With HSE, we obtain for Ca2Mg3Ga (R-3m) an elastic constant C33 of 70.98 GPa, an elastic constant C44 of 23.08 GPa and an isotropic Poisson ratio (VRH) of 0.226.
With r²SCAN, we obtain for a neutral H interstitial in RhCo3 (P63/mmc) (24-atom cell) a mean density of states in a window of roughly ±0.4 eV centred on E_F of 0.765 states/eV per atom, a spin polarization around the Fermi energy of -61.09 %, a net spin magnetic moment per cell of 38.51 μB and a largest local magnetic moment (spin contribution) of 2.025 μB.
With GGA-PBEsol, we obtain for ScZrZn2(0 1 0) surface (Cmcm) (14.0 Å slab) a mean density of states in a window of roughly ±0.2 eV centred on E_F of 0.913 states/eV per atom.
With GGA-PBEsol, we obtain for Hf-site Nb (Nb_Hf) in AlB2-type HfB2 (on 1 of 8 sublattice sites) a substitutional energy of 0.85 eV.
With GGA-PBEsol, we obtain for neutral Cr on the Al site (Cr_Al) in ZrCr2Al4 (I4/mmm) (28-atom host supercell, chemical potentials taken from the elemental phases) a formation energy E_f of 0.73 eV.
Calculations on W-site Mo (Mo_W) (next to 8 W) in TaW3 (P4/mmm) (on 1 of 24 sublattice sites) with r²SCAN+D3(BJ)+SOC (remark: doubtful: it includes the strain energy of another functional's geometry) yield a substitutional energy of 0.06 eV.
Calculations on ordered Ta0.6Nb0.4W(1 1 0) surface (P2/m) (9.5 Å slab) with optPBE-vdW (remark: doubtful) yield a mean density of states in a window of roughly ±0.2 eV centred on E_F of 0.856 states/eV per atom.
With PBE0-1/3, we obtain for SmTaO4 (P2/c) (remark: doubtful) a computed largest gap near E_F of 6.704 eV. As measured, SmTaO4 (monoclinic) has an optical gap of 3.68 eV (diffuse reflectance).
With HSE, we obtain for a neutral vacant Al site (Va_Al) (next to 3 Co and 3 Cu) in Hf2CoCu3Al2 (P3m1) (32-atom host supercell, chemical potentials taken from the elemental phases) (remark: doubtful: it includes the strain energy of another functional's geometry) a formation energy E_f of 3.62 eV.
With HSE12s, we obtain for KNaZnSe2 (C2/c) a computed lowest direct bandgap of 2.861 eV.
Calculations on Ca substituting for Hf in Co2HfSi2 (I4/mmm) (1 in 5) with HISS yield a mean density of states in a window of roughly ±0.4 eV centred on E_F of 0.242 states/eV per atom.
Calculations on the (11-20) surface of CaHgI2 (R-3m) (6.6 Å film) with N12 yield an electron affinity of 2.26 eV.